Crystal, Symmetry, System, Functional, Remark, Result
zinc-blende GaAs, F-43m, "F on As's site, net spin 1 μB at charge +1 and 0 μB at charge 0", DFT-HSE06, "one charge is never the lowest (negative U); it has rearranged away from the named sites; one vibration describes it poorly; such barriers missed their lab check, and real ones can be far lower", "classical electron capture barrier at charge +1 from the configuration coordinate diagram 0.06 eV; classical activation energy for hole capture at charge 0, from the CC diagram 0.13 eV"
(101) face of alpha-cristobalite SiO2 carrying 4.9 hydroxyls per square nanometre as single silanols, -, "C atom (in a molecule with no bond to the surface; bonded to 2 H, N and C; one of 2 alike) of intact adsorbed SiH3(NEt2), adsorbed at an areal density of 0.61/nm²", HSE06 ΔSCF on r²SCAN+rVV10 geometries, not checked against measurements, "core-level C 1s binding-energy shift (relative to C bonded to 2 H, N and C in gaseous SiH3(NEt2)) -0.23 eV"
amorphous InGaZnO_x (In/Ga/Zn molar ratio 3/1/1), -, "In atom (bonded to 6 O; 3.75 Å from the defect) at an O vacancy with one H 2.2 Å away (charge -1; as H on metal; the missing O was bonded to 4 In; the metals nearest to the vacant site are In at 1.8 Å, In at 2.0 Å, In at 2.4 Å, In at 2.6 Å and In at 3.7 Å)", DFT-r2SCAN, "such values missed their lab check, which had only other elements; a learned potential made the glass; it may ionize in a larger cell; metals trap two of the electrons, and in HSE06 such forms are almost never as stable as charge +1", ¹¹⁵In C_Q 234 MHz; quadrupolar asymmetry parameter η_Q 0.18
regular O atom (as a self-trapping site) near the interface of amorphous HfO2 on amorphous SiO2, -, "layer: amorphous HfO2, distance from interface 2: 0.6 Å, bonded atoms: 1 Hf + 1 Si", DFT-HSE06, one site in one model; shallow levels aren't counted, stable charge state at the a-HfO2 VBM 1 e; thermodynamically stable charge state for E_F at the a-HfO2 CBM 0.00 e
bare TiN(100), -, "one impact of a neutral 50 eV Ar atom, incident along the normal, on a line that passes 0.63 Å from N at the top and 1.49 Å from Ti 0.2 Å below the top, slab at 0 K, depths below the host's highest atom, negative above it", r²SCAN molecular dynamics, "one trajectory, not a mean", distance between the projectile and the closest atom at time 0.8 fs 3.87 Å; distance between the projectile and the closest atom at time 5 fs 3.23 Å; distance between the projectile and the closest atom at time 9.2 fs 2.60 Å; distance between the projectile and the closest atom at time 13.4 fs 2.00 Å; distance between the projectile and the closest atom at time 17.9 fs 1.54 Å; distance between the projectile and the closest atom at time 23.3 fs 1.44 Å
the reaction SiHCH3* → CH3* + SiH* on Si-terminated HfSi(210) (axes b < c < a), -, -, harmonic transition-state theory on r²SCAN+rVV10//rev-vdW-DF2, the same calculation in rev-vdW-DF2 missed its lab check on barriers, log10 of the forward rate coefficient in s⁻¹ at 200 °C 1.5; log10 of the forward rate coefficient in s⁻¹ at 300 °C 3.5; log10 of the forward rate coefficient in s⁻¹ at 400 °C 4.9; base-10 logarithm of the per-site reverse rate constant in s⁻¹ at 300 °C and unit coverages 11.6
reaction Ru(CH2CHCH2)2(cod)(g) + 3 HCHO(g) → Ru(s) + 7 C2H2(g) + 3 CO(g) + 7 H2(g), -, "cod: 1,5-cyclooctadiene", ωB97M(2) with measured sublimation enthalpies, the same calculation in ωB97M-V missed its lab check, reaction enthalpy at 298 K 15.31 eV
ZrSiO4, I41/amd, "F on O's site next to interstitial H, charge 0, C1 symmetry", RPBE at r²SCAN's lattice, -, H–Si bond length at the defect 1.467 Å; F–H bond length at the defect 2.050 Å
surface-hydroxylated m-ZrO2(001) (7.5 OH_br/nm²), -, "C atom (in C4H10AlO; bonded to 3 H and Al) of the adsorbed product of the step O-H* + AlMe2(OiPr) → O-AlMe(OiPr)* + CH4, adsorbed at an areal density of 0.93/nm²", r²SCAN on r²SCAN+rVV10 geometries, the product may have lower forms, net Bader charge of the carbon atom in the ground state -0.72 e; Bader charge of C with the core hole (hole charge included) -1.34 e; adsorbate Bader electron gain in the core-hole state (overstates charge transfer) 0.12
wurtzite CdSe (P63mc) with Al on 1.39% of the Cd sites (2.4×10²⁰ cm⁻³), -, "periodic array of neutral dopants, at the undoped r2SCAN+rVV10 lattice, no spin-orbit coupling", DFT-r2SCAN, not checked against measurements, "root-mean-square matrix element for electron scattering by dopants, multiplied by the cell volume, at wavevector transfer 0.30 Å⁻¹ and 0.56 eV from the band edge 100 eV Å³"
"4H-SiC(0001), with one OH on each top Si atom", -, "recoil ejection of Si(OH) from the surface, kick along the outward normal to the group Si(OH) as a whole, which has 3 Si-C bonds to the surface and whose Si lies 2.06 Å below the highest atom, 0.98 nm² cell at 0 K", RPBE on r²SCAN geometries, not checked against measurements, frozen-fragment dissociation energy for loss of neutral Si(OH) 8.93 eV
w-AlN, -, "vanadium at the aluminum position, charge 0, spin 1, about C3v symmetry, nucleus: N with 3 Al at 1.87 to 1.89 Å and 1 V at 1.97 Å, 1.97 Å from the atom with the most spin, mean of 3 alike", DFT-HSE06, -, isotropic part of the nitrogen-14 hyperfine tensor -2.92 MHz; axial part b of the ¹⁴N hyperfine interaction (A∥ = a_iso + 2b) -0.41 MHz; ¹⁴N nuclear quadrupole coupling constant -0.21 MHz; electric field gradient asymmetry parameter 0.86; net spin within the atom's Voronoi cell 0.019 electrons; local s-channel spin population (PAW-sphere projection) -0.002 electrons
elementary step SiH2Cl2* → SiH2Cl* + Cl* on the Co/Si-terminated CoSi(100) surface precovered by 2.6 acac nm⁻², -, "1.56 nm² cell, acac: acetylacetonate", harmonic transition-state theory on RPBE//rev-vdW-DF2, "the barrier may be too low, as DFT didn't follow the whole path", "base-10 logarithm of the per-site reverse rate constant in s⁻¹ at 300 °C and unit coverages 0.0; log10 of the reactive uptake coefficient at 300 °C, excluding site blocking by the layer -19.5"
"bond-breaking step CH3CH(CH3)OH* → CH3CH(CH2)OH* + H* on oxygen-precovered molybdenum (110), 10.7 O nm⁻²", -, surface cell area 1.12 nm², r²SCAN+rVV10//rev-vdW-DF2, "the same calculation in rev-vdW-DF2 missed its lab check on clean surfaces' barriers; the layer has a lower arrangement that the search missed; the barrier may be too high, as the path starts above the reactants' lowest state", "activation energy from the adsorbed reactant 1.47 eV; E_TS(covered) − E_TS(clean), both relative to the gas phase 0.45 eV"
clean Ir(111) surface, -, "N atom (bonded to 2 C and Ta) of intact adsorbed Ta(NtBu)(NEt2)3, adsorbed at an areal density of 0.63/nm²", RPBE ΔSCF on r²SCAN+rVV10 geometries, "its lab check passed, but had no case like this", BE(N 1s) relative to the Fermi edge with single-line experimental calibration 397.79 eV
gaseous Ir(Me-amd), -, "name: (N,N'-dimethylacetamidinato)iridium", CCSD(T)//ωB97X-D3(BJ), not checked against measurements; spin-contaminated, "EA (adiabatic, to the rearranged anion) 0.83 eV; VDE (rearranged anion) 1.49 eV"
rutile O2Sn, "P4_2/mnm, #136", "pair made of nitrogen at the oxygen position and nitrogen at the oxygen position, charge +2, spin 1, about C1 symmetry, nucleus: Sn with 5 O at 2.01 to 2.08 Å and 1 N at 2.24 Å, 2.93 Å from the atom with the most spin", PBEsol on HSE06 geometries, the isotropic part lacks core polarization, isotropic ¹¹⁹Sn hyperfine coupling constant A_iso -625 MHz; anisotropic ¹¹⁹Sn hyperfine coupling constant b (A∥ = a + 2b) -26.9 MHz
(100) LiF, -, "ligand transfer F* + SiHCl(CH3)2 → Cl* + SiHF(CH3)2, which hands Cl to a top Li atom (originally bonded to 5 F), 1.18 nm² surface cell", RPBE//r²SCAN+rVV10, not checked against measurements, "pre-reaction adsorption energy, negative for a bound state 0.22 eV; energy of the adsorbed product state with respect to the separated reactants 1.07 eV; reaction energy with the surface in its lowest-energy configuration found, separated reactants to separated products 0.12 eV"
pristine (001) facet of m-HfO2, -, "P atom (bonded to 3 H, and to Hf of the surface) of intact adsorbed PH3, adsorbed at an areal density of 0.95/nm²", r²SCAN on r²SCAN+rVV10 geometries, "the surface is metastable, as it has a lower form", net Bader charge of the phosphorus atom in the ground state 1.44 e; Bader charge of P with the core hole (hole charge included) 0.25 e; adsorbate Bader electron gain in the core-hole state (overstates charge transfer) 0.24
exchange reaction MoI4(g) + BCl3(g) → MoClI3(g) + BCl2I(g), -, -, ωB97X-D3(BJ), -, "transition-state entropy at 298 K and 1 bar relative to the separated reactants, triplet path, step 1 of 2 -163.5 J/(mol K); ΔZPE‡ of step 1 of 2, triplet, vs. separated reactants 0.5 kJ mol⁻¹"
transition state of the gas-phase protolysis Rh(EtCp)(chd) + HCOOH → Rh(HCOO)(chd) + EtCpH, -, "singlet path; EtCpH: 1-ethylcyclopentadiene, chd: 1,3-cyclohexadiene", ωB97X-D3(BJ), -, abs(ν_imag) 1475 cm^-1; sum of Hirshfeld charges on the atoms of the first reactant 0.14 e
"Pca2₁ ZrO2 with 6.25% Er on cation sites, compensated by vacancies on 1.56% of O sites", -, "ε = -2% (biaxial), (001) film, Zr30Er2O63 SQS supercell, uniform P reversal, spacer and polar layers trading places", r²SCAN+rVV10, -, average anion displacement relative to the cations 0.553 Å; effective charge of an anion over its travel -2.05 e
2H-MoSe2 (space group P63/mmc) with Mn replacing 4.17% of the Mo atoms (6.7×10²⁰ cm⁻³), -, "bulk layered, fixed cell of the undoped crystal (r2SCAN+rVV10), periodic neutral dopants, C2v site, SOC excluded", LAK on r²SCAN+rVV10 geometries, "not checked against measurements; another form is close in energy, and other methods may prefer it", shift on doping of the fourth-lowest level into which the conduction band edge splits (majority spin) 0.116 eV; spectral weight of the fourth-lowest level into which the conduction band edge splits (majority spin) 19 %; shift on doping of the fifth-lowest level into which the conduction band edge splits (majority spin) 0.241 eV; spectral weight of the fifth-lowest level into which the conduction band edge splits (majority spin) 13 %
elementary step *SiH2N(CH3)2 → *SiHN(CH3)2 + *H on tetragonal-phase MoSi2(110) with mixed Mo/Si termination, -, -, harmonic transition-state theory on rev-vdW-DF2, this method missed its lab check on barriers, log10 of the forward rate coefficient in s⁻¹ at 200 °C 11.1; log10 of the forward rate coefficient in s⁻¹ at 300 °C 11.6; log10 of the forward rate coefficient in s⁻¹ at 400 °C 12.0; base-10 logarithm of the per-site reverse rate constant in s⁻¹ at 300 °C and unit coverages 10.7